Calculations on a PKA on the N sublattice of hexagonal gallium mononitride in P6$_3$mc (B4 (wurtzite) structure, knock-on atom with 4 bonds to Ga, 192-atom box at 0 K, knock-on direction [0.45 -1 0.55 0.56], 32° from aiming at a first neighbour, Ga atom at forward distance 1.6 Å and lateral offset 1.0 Å, one simulation with 15.7 eV initial kinetic energy) with r2SCAN molecular dynamics yield a recoil atom displacement after 2.29 fs of 0.33 Å, a recoil atom displacement after 3.83 fs of 0.54 Å, a recoil atom displacement after 5.4 fs of 0.73 Å, a recoil atom displacement after 8.04 fs of 0.97 Å, a recoil atom displacement after 11.37 fs of 1.19 Å and a recoil atom displacement after 17.4 fs of 1.54 Å.